Calculations on an In atom (bonded to 5 O at 2.08 to 2.17 Å) in a-In–Ga–Zn–O with cation ratio In:Ga:Zn = 10:1:1 (pristine, quenched model 7) with r2SCAN (remark: such values missed their lab check, which had only other elements; a learned potential made the glass) yield a quadrupole coupling constant C_Q of ¹¹⁵In of 156 MHz and an asymmetry parameter η of the electric field gradient tensor of 0.83.
Calculations on an In atom (with a share of the trapped electrons; neighbours O at 2.11, 2.22, 2.31 and 2.45 Å; nearest metal Ga at 2.69 Å; 3.39 Å from the defect) at interstitial H (charge -1; as a hydroxyl; nearest metals Ga at 2.4 Å, Ga at 2.5 Å, Ga at 2.7 Å, Ga at 2.8 Å and In at 3.2 Å) in amorphous In-Ga oxide (In:Ga = 1:2) with HSE06 on r2SCAN geometries (remark: such values missed their lab check, which had only other elements; a learned potential made the glass; it may ionize in a larger cell; metals trap two of the electrons, and in HSE06 such forms are almost never as stable as charge +1) yield a quadrupole coupling constant C_Q of ¹¹⁵In of -457 MHz and an asymmetry parameter η of the electric field gradient tensor of 0.17.
With LAK on r2SCAN geometries, we obtain for an In atom (bonded to 6 O; 2.97 Å from the defect) at interstitial H (charge -1; as H on metal; nearest metals Ga at 1.8 Å, In at 1.9 Å, In at 3.0 Å, In at 3.6 Å and In at 3.7 Å) in amorphous In-Ga-O with In:Ga = 1:1 (remark: such values missed their lab check, which had only other elements; a learned potential made the glass; usually not the lowest form at this charge; includes a lasting rearrangement of the glass) a quadrupole coupling constant C_Q of ¹¹⁵In of 246 MHz.
Calculations on an In atom (bonded to 5 O; 2.66 Å from the defect) at interstitial H (charge +1; as a hydroxyl; nearest metals In at 2.6 Å, In at 2.6 Å, In at 2.6 Å, In at 2.7 Å and In at 2.8 Å) in amorphous In2O3 with HSE06 on r2SCAN geometries (remark: such values missed their lab check, which had only other elements; a learned potential made the glass; the sign means little, as η is near 1) yield a quadrupole coupling constant C_Q of ¹¹⁵In of 233 MHz.
With LAK on r2SCAN geometries, we obtain for an In atom (bonded to 5 O and 1 H; to 6 O without the defect; 2.16 Å from the defect) at an O vacancy holding one H (charge +1; as H on metal; the missing O was bonded to 2 In, 1 Ga and 1 Zn; nearest metals Ga at 1.7 Å, In at 2.2 Å, In at 2.5 Å, Zn at 2.5 Å and Ga at 3.2 Å) in a-In–Ga–Zn–O with cation ratio In:Ga:Zn = 2:1:3 (remark: such values missed their lab check, which had only other elements; a learned potential made the glass) a quadrupole coupling constant C_Q of ¹¹⁵In of -216 MHz.
With r2SCAN, we obtain for an In atom (bonded to 5 O and 1 H; to 5 O without the defect; 1.96 Å from the defect) at interstitial H (charge -1; as H on metal; nearest metals Zn at 1.8 Å, In at 2.0 Å, Zn at 2.8 Å, Zn at 3.0 Å and In at 3.0 Å) in amorphous In-Zn-O with In:Zn = 1:2 (remark: such values missed their lab check, which had only other elements; a learned potential made the glass; usually not the lowest form at this charge) a quadrupole coupling constant C_Q of ¹¹⁵In of -123 MHz and an asymmetry parameter η of the electric field gradient tensor of 0.86.
Calculations on an In atom (bonded to 5 O; to 6 O without the defect; 3.11 Å from the defect) at interstitial H (charge +1; as a hydroxyl; nearest metals Ga at 2.4 Å, Ga at 2.5 Å, Ga at 2.5 Å, Zn at 2.6 Å and In at 3.1 Å) in a-In–Ga–Zn–O with cation ratio In:Ga:Zn = 1:3:2 with HSE06 on r2SCAN geometries (remark: such values missed their lab check, which had only other elements; a learned potential made the glass) yield a quadrupole coupling constant C_Q of ¹¹⁵In of -381 MHz.
With r2SCAN, we obtain for an In atom (bonded to 5 O; 3.00 Å from the defect) at an O vacancy with one H 3.7 Å away (charge -1; as H on metal; the missing O was bonded to 4 In; the metals nearest to the vacant site are Ga at 1.7 Å, In at 1.7 Å, In at 1.8 Å, In at 3.2 Å and Zn at 3.6 Å) in a-In–Ga–Zn–O with cation ratio In:Ga:Zn = 4:1:1 (remark: such values missed their lab check, which had only other elements; a learned potential made the glass; it may ionize in a larger cell; metals trap two of the electrons, and in HSE06 such forms are almost never as stable as charge +1; the sign means little, as η is near 1) a quadrupole coupling constant C_Q of ¹¹⁵In of -380 MHz and an asymmetry parameter η of the electric field gradient tensor of 0.97.
With r2SCAN, we obtain for an In atom (bonded to 5 O at 2.07 to 2.19 Å) (the higher in coupling of 2 such) in a-In–Ga–Zn–O with cation ratio In:Ga:Zn = 3:2:1 (pristine, quenched model 6) (remark: such values missed their lab check, which had only other elements; a learned potential made the glass) a quadrupole coupling constant C_Q of ¹¹⁵In of 163 MHz and an asymmetry parameter η of the electric field gradient tensor of 0.74.
Calculations on an In atom (bonded to 5 O at 2.08 to 2.16 Å) in amorphous In-Ga-O with In:Ga = 1:5 (pristine, quenched model 6) with r2SCAN (remark: such values missed their lab check, which had only other elements; a learned potential made the glass) yield a quadrupole coupling constant C_Q of ¹¹⁵In of 293 MHz and an asymmetry parameter η of the electric field gradient tensor of 0.41.
Calculations on an In atom (neighbours O at 2.12, 2.17, 2.18, 2.22 and 2.38 Å; H at 1.95 Å; nearest metal In at 3.06 Å; 1.92 Å from the defect) at an O vacancy holding one H (charge +1; as H on metal; the missing O was bonded to 3 In; nearest metals In at 1.9 Å, In at 2.0 Å, In at 2.1 Å, In at 3.6 Å and In at 3.7 Å) in amorphous In-Zn-O with In:Zn = 5:1 with r2SCAN (remark: such values missed their lab check, which had only other elements; a learned potential made the glass) yield a quadrupole coupling constant C_Q of ¹¹⁵In of 175 MHz and an asymmetry parameter η of the electric field gradient tensor of 0.19.
With HSE06 on r2SCAN geometries, we obtain for an In atom (bonded to 5 O and 1 H; to 5 O without the defect; 1.95 Å from the defect) at interstitial H (charge -1; as H on metal; nearest metals Zn at 1.6 Å, In at 1.9 Å, Zn at 2.4 Å, Zn at 3.1 Å and Zn at 3.4 Å) in amorphous In-Zn-O with In:Zn = 1:3 (remark: such values missed their lab check, which had only other elements; a learned potential made the glass; usually not the lowest form at this charge) a quadrupole coupling constant C_Q of ¹¹⁵In of -124 MHz.
Calculations on an In atom (bonded to 5 O; 3.45 Å from the defect) at an O vacancy (charge +2; the missing O was bonded to 1 In and 3 Zn; nearest metals Zn at 1.8 Å, Zn at 2.0 Å, In at 2.7 Å, Zn at 2.7 Å and In at 3.3 Å) in amorphous In-Zn-O with In:Zn = 2:1 with HSE06 on r2SCAN geometries (remark: such values missed their lab check, which had only other elements; a learned potential made the glass) yield a quadrupole coupling constant C_Q of ¹¹⁵In of -193 MHz.
With r2SCAN, we obtain for an In atom (bonded to 6 O; 3.30 Å from the defect) at interstitial H (charge +1; as a hydroxyl; nearest metals In at 2.5 Å, In at 2.6 Å, In at 2.7 Å, In at 2.7 Å and Ga at 3.2 Å) in amorphous In-Ga oxide (In:Ga = 2:1) (remark: such values missed their lab check, which had only other elements; a learned potential made the glass; the sign means little, as η is near 1) a quadrupole coupling constant C_Q of ¹¹⁵In of 214 MHz and an asymmetry parameter η of the electric field gradient tensor of 0.92.
With LAK on r2SCAN geometries, we obtain for an In atom (with a share of the trapped electrons; neighbours O at 2.14, 2.22, 2.27, 2.42 and 2.45 Å; nearest metal Zn at 3.02 Å; 3.4 Å from the defect) at an O vacancy holding one H (charge -1; as H on metal; the missing O was bonded to 2 In, 1 Ga and 1 Zn; nearest metals Zn at 1.9 Å, In at 2.3 Å, In at 2.3 Å, Ga at 2.5 Å and In at 3.4 Å) in amorphous In-Ga-Zn oxide (In:Ga:Zn = 1:2:1) (remark: such values missed their lab check, which had only other elements; a learned potential made the glass; it may ionize in a larger cell; metals trap two of the electrons, and in HSE06 such forms are almost never as stable as charge +1; the sign means little, as η is near 1) a quadrupole coupling constant C_Q of ¹¹⁵In of 173 MHz and an asymmetry parameter η of the electric field gradient tensor of 0.89.
With r2SCAN, we obtain for an In atom (bonded to 5 O at 2.01 to 2.19 Å) in amorphous In-Ga-O with In:Ga = 3:1 (pristine, quenched model 7) (remark: such values missed their lab check, which had only other elements; a learned potential made the glass) a quadrupole coupling constant C_Q of ¹¹⁵In of -88 MHz and an asymmetry parameter η of the electric field gradient tensor of 0.48.
With r2SCAN, we obtain for an In atom (bonded to 5 O; 2.70 Å from the defect) at interstitial H (charge -1; as a hydroxyl; nearest metals Zn at 2.5 Å, Zn at 2.6 Å, Zn at 2.6 Å, Zn at 2.7 Å and In at 2.7 Å) in amorphous In-Zn-O with In:Zn = 1:5 (remark: such values missed their lab check, which had only other elements; a learned potential made the glass; it may ionize in a larger cell; metals trap two of the electrons, and in HSE06 such forms are almost never as stable as charge +1; includes a lasting rearrangement of the glass; the sign means little, as η is near 1) a quadrupole coupling constant C_Q of ¹¹⁵In of 307 MHz and an asymmetry parameter η of the electric field gradient tensor of 0.99.
With r2SCAN, we obtain for an In atom (bonded to 6 O; 3.86 Å from the defect) at an O vacancy (charge 0; the missing O was bonded to 1 In, 1 Ga and 1 Zn; nearest metals Zn at 1.5 Å, In at 1.6 Å, Ga at 2.6 Å, Ga at 3.3 Å and In at 3.7 Å) in amorphous InGaZnO4 (cooled at 3 K/ps) (remark: such values missed their lab check, which had only other elements; a learned potential made the glass) a quadrupole coupling constant C_Q of ¹¹⁵In of 103 MHz and an asymmetry parameter η of the electric field gradient tensor of 0.77.
Calculations on an In atom (bonded to 6 O; 3.36 Å from the defect) at interstitial H (charge -1; as H on metal; nearest metals Zn at 1.6 Å, Zn at 1.7 Å, In at 3.1 Å, In at 3.4 Å and Zn at 3.4 Å) in a-In–Ga–Zn–O with cation ratio In:Ga:Zn = 5:1:6 with r2SCAN (remark: such values missed their lab check, which had only other elements; a learned potential made the glass; usually not the lowest form at this charge; includes a lasting rearrangement of the glass) yield a quadrupole coupling constant C_Q of ¹¹⁵In of -188 MHz and an asymmetry parameter η of the electric field gradient tensor of 0.79.
With LAK on r2SCAN geometries, we obtain for an In atom (bonded to 5 O; 3.87 Å from the defect) at an O vacancy with one H 2.3 Å away (charge -1; as H on metal; the missing O was bonded to 1 In and 3 Zn; the metals nearest to the vacant site are In at 1.5 Å, Zn at 1.7 Å, Zn at 1.9 Å, Zn at 2.4 Å and Zn at 3.4 Å) in amorphous In-Zn oxide (In:Zn = 1:1) (remark: such values missed their lab check, which had only other elements; a learned potential made the glass; it may ionize in a larger cell; metals trap two of the electrons, and in HSE06 such forms are almost never as stable as charge +1) a quadrupole coupling constant C_Q of ¹¹⁵In of 244 MHz.
Calculations on an In atom (bonded to 5 O; 3.73 Å from the defect) at an O vacancy with one H 4.0 Å away (charge -1; as H on metal; the missing O was bonded to 2 Ga and 2 Zn; the metals nearest to the vacant site are Ga at 1.3 Å, Zn at 1.8 Å, Zn at 2.0 Å, Zn at 3.1 Å and Ga at 3.6 Å) in a-In–Ga–Zn–O with cation ratio In:Ga:Zn = 1:3:6 with HSE06 on r2SCAN geometries (remark: such values missed their lab check, which had only other elements; a learned potential made the glass; metals trap two of the electrons, and in HSE06 such forms are almost never as stable as charge +1; includes a lasting rearrangement of the glass) yield a quadrupole coupling constant C_Q of ¹¹⁵In of 264 MHz.
Calculations on an In atom (bonded to 4 O at 2.01 to 2.11 Å) in a-In–Ga–Zn–O with cation ratio In:Ga:Zn = 2:1:1 (pristine, quenched model 8) with HSE06 on r2SCAN geometries (remark: such values missed their lab check, which had only other elements; a learned potential made the glass) yield a quadrupole coupling constant C_Q of ¹¹⁵In of -198 MHz.
With r2SCAN, we obtain for an In atom (bonded to 5 O at 2.02 to 2.26 Å) in a-In–Ga–Zn–O with cation ratio In:Ga:Zn = 5:1:3 (pristine, quenched model 5) (remark: such values missed their lab check, which had only other elements; a learned potential made the glass) a quadrupole coupling constant C_Q of ¹¹⁵In of -156 MHz and an asymmetry parameter η of the electric field gradient tensor of 0.34.
Calculations on an In atom (bonded to 5 O; to 6 O without the defect; 2.34 Å from the defect) at an O vacancy (charge +2; the missing O was bonded to 2 In and 2 Zn; nearest metals Zn at 2.3 Å, In at 2.3 Å, In at 2.3 Å, Zn at 2.8 Å and Zn at 3.2 Å) in a-In–Ga–Zn–O with cation ratio In:Ga:Zn = 1:1:2 with HSE06 on r2SCAN geometries (remark: such values missed their lab check, which had only other elements; a learned potential made the glass) yield a quadrupole coupling constant C_Q of ¹¹⁵In of -243 MHz.